Calculated properties

Calculations on the reaction Si-O + HBr → Si-Br + H-O of one molecule with one Si-O bond in a-Si4O5N2 (single site chosen for a low-energy transition state: bond length 1.62 Å, Si under attack with 2 O and 2 N neighbors, departing O with 2 Si neighbors and a bond angle of 132°) with transition-state theory on r²SCAN+rVV10 (remark: not checked against measurements; a learned potential made the glass; the attacked bond doesn't fully break; no tunnelling or back reaction) yield a log₁₀ A (pre-exponential factor A in s⁻¹, with zero-point correction, 900 °C) of 11.7.

Calculations on the reaction Si-O + HBr → Si-Br + H-O of one molecule with one Si-O bond in non-crystalline silicon oxycarbide containing 9 atom % C but no H (simulation cell Si42C10O64) (at a typical Si–O–Si linkage of 131°, breaking bond 1.67 Å, target Si bonded to 3 O and 1 C, leaving O to 2 Si) with transition-state theory on r²SCAN+rVV10 (remark: not checked against measurements; the glass is a bond-switching model; no tunnelling or back reaction) yield a log₁₀ A (pre-exponential factor A in s⁻¹, with zero-point correction, 25 °C) of 10.5, a decadic logarithm of the rate coefficient in s⁻¹ for a molecule in the site neighbouring the bond at 400 °C of -7.8, a log10 of the reaction rate per bond in s⁻¹ at 400 °C, in equilibrium with the gas at 1 bar of -11.3, a log₁₀ A (pre-exponential factor A in s⁻¹, with zero-point correction, 400 °C) of 11.1, a decadic logarithm of the rate coefficient in s⁻¹ for a molecule in the site neighbouring the bond at 900 °C of 0.5 and a log10 of the reaction rate per bond in s⁻¹ at 900 °C, in equilibrium with the gas at 1 bar of -4.5.

Calculations on the reaction Si-CH3 + HBr → Si-Br + CH4 of one molecule with one Si-CH3 bond in hydrogenated amorphous silicon carbide (SiC:H) with 42% H (modelled as Si40C44H60) (at one 1.88 Å bond picked for a low transition state, with the attacked Si bonded to 4 C, and the leaving C to 3 H and 1 Si at angles of 106°, 108° and 120° to the bond) with transition-state theory on r²SCAN+rVV10 (remark: not checked against measurements; the glass is a bond-switching model; no tunnelling or back reaction) yield a log₁₀ A (pre-exponential factor A in s⁻¹, with zero-point correction, 25 °C) of 13.6, a decadic logarithm of the rate coefficient in s⁻¹ for a molecule in the site neighbouring the bond at 400 °C of 8.0, a log10 of the reaction rate per bond in s⁻¹ at 400 °C, in equilibrium with the gas at 1 bar of -4.9, a log₁₀ A (pre-exponential factor A in s⁻¹, with zero-point correction, 400 °C) of 13.2, a decadic logarithm of the rate coefficient in s⁻¹ for a molecule in the site neighbouring the bond at 900 °C of 10.1 and a log10 of the reaction rate per bond in s⁻¹ at 900 °C, in equilibrium with the gas at 1 bar of -0.6.

Calculations on the reaction Si-C + H2 → Si-H + H-C of one molecule with one Si-C bond in hydrogenated a-SiCN containing 21 atom % H (Si46N32C26H28 supercell) (at one 2.03 Å Si–C bond selected for a low transition-state energy, attacked Si coordinated by 2 N and 2 C, leaving C by 4 Si at 112°, 121° and 131° to that bond) with transition-state theory on r²SCAN+rVV10 (remark: not checked against measurements; the glass is a bond-switching model; other bonds change too; no tunnelling or back reaction) yield a log₁₀ A (pre-exponential factor A in s⁻¹, with zero-point correction, 25 °C) of 12.3, a log₁₀ A (pre-exponential factor A in s⁻¹, with zero-point correction, 400 °C) of 12.0 and a log₁₀ A (pre-exponential factor A in s⁻¹, with zero-point correction, 900 °C) of 11.8.

Calculations on the reaction Si-CH3 + H2S → Si-SH + CH4 of one molecule with one Si-CH3 bond in porous methylated silica glass (SiCOH) containing two CH3 groups per three Si (modeled by Si27C18O45H54) (attack on Si bonded to 3 O and 1 C, cleaving one 1.84 Å bond to C that carries 3 H and 1 Si, at 109°, 111° and 113° to that bond, site chosen for low product energy) with transition-state theory on r²SCAN+rVV10 (remark: not checked against measurements; the glass is a bond-switching model; no tunnelling or back reaction) yield a log₁₀ A (pre-exponential factor A in s⁻¹, with zero-point correction, 25 °C) of 12.9, a decadic logarithm of the rate coefficient in s⁻¹ for a molecule in the site neighbouring the bond at 400 °C of -9.2, a log10 of the reaction rate per bond in s⁻¹ at 400 °C, in equilibrium with the gas at 1 bar of -13.7, a log₁₀ A (pre-exponential factor A in s⁻¹, with zero-point correction, 400 °C) of 12.4, a decadic logarithm of the rate coefficient in s⁻¹ for a molecule in the site neighbouring the bond at 900 °C of -0.1 and a log10 of the reaction rate per bond in s⁻¹ at 900 °C, in equilibrium with the gas at 1 bar of -5.3.

Calculations on the reaction Si-O + H2 → Si-H + H-O of one molecule with one Si-O bond in amorphous SiO2 of ordinary density, built by bond switching (at one 1.61 Å bond picked as typical, with the attacked Si bonded to 4 O, and the leaving O to 2 Si at an angle of 146° to the bond) with transition-state theory on r²SCAN+rVV10 (remark: not checked against measurements; the glass is a bond-switching model; no tunnelling or back reaction) yield a log₁₀ A (pre-exponential factor A in s⁻¹, with zero-point correction, 25 °C) of 12.0, a decadic logarithm of the rate coefficient in s⁻¹ for a molecule in the site neighbouring the bond at 400 °C of -6.4, a log10 of the reaction rate per bond in s⁻¹ at 400 °C, in equilibrium with the gas at 1 bar of -12.8, a log₁₀ A (pre-exponential factor A in s⁻¹, with zero-point correction, 400 °C) of 11.8, a decadic logarithm of the rate coefficient in s⁻¹ for a molecule in the site neighbouring the bond at 900 °C of 1.2 and a log10 of the reaction rate per bond in s⁻¹ at 900 °C, in equilibrium with the gas at 1 bar of -4.5.

Calculations on the reaction Si-N + HCl → Si-Cl + H-N of one molecule with one Si-N bond in Si52N56H16 supercell representing Si-rich amorphous SiN:H with 13 at% H (for one representative 1.71 Å Si–N bond, attacked Si coordinated by 4 N, leaving N by 3 Si, at 105° and 117° to the breaking bond) with transition-state theory on r²SCAN+rVV10 (remark: not checked against measurements; the glass is a bond-switching model; the attacked bond doesn't fully break; no tunnelling or back reaction) yield a log₁₀ A (pre-exponential factor A in s⁻¹, with zero-point correction, 900 °C) of 12.5.